Ga-Zn-O in the amorphous phase (Ga:Zn at. ratio 1:1), O atom (bonded to 3 Zn; 3.22 Å from the defect) at an O vacancy holding one H (charge +1; as H on metal; the missing O was bonded to 2 Ga and 2 Zn; nearest metals Ga at 1.8 Å, Zn at 2.0 Å, Ga at 2.5 Å, Zn at 2.7 Å and Zn at 2.9 Å)
functional: r2SCAN
remark: not checked against measurements; a learned potential made the glass; without the cell's charged background, about 0.2 eV higher per unit of positive charge; with the core hole its sign may differ
initial-state contribution to the O 1s binding energy shift from the average over O atoms in the defect-free film: -0.94 eV
ΔE$_{B}$(O 1s, initial state) with respect to the same site in the defect-free cell: 0.14 eV

Ga-Zn-O in the amorphous phase (Ga:Zn at. ratio 5:1), O atom (bonded to 3 Ga; 3.33 Å from the defect) at interstitial H (charge -1; as H on metal; nearest metals Zn at 1.7 Å, Ga at 1.7 Å, Zn at 3.1 Å, Ga at 3.2 Å and Zn at 3.2 Å)
functional: r2SCAN
remark: not checked against measurements; a learned potential made the glass; usually not the lowest form at this charge; includes a lasting rearrangement of the glass; without the cell's charged background, about 0.2 eV higher per unit of positive charge; with the core hole its sign may differ
initial-state contribution to the O 1s binding energy shift from the average over O atoms in the defect-free film: -0.55 eV
ΔE$_{B}$(O 1s, initial state) with respect to the same site in the defect-free cell: -0.31 eV